Computed values

InGaAl2N4 (P3m1), -0.5% uniaxial strain along [1-100] by DFT (LDA) => calculated smallest direct gap 1.388 eV
Ba2SrIrO6 (Fm-3m) by DFT-r2SCAN (remark: not the ground state; doubtful: it includes the strain energy of another functional's geometry) => formation energy -2.23 eV per atom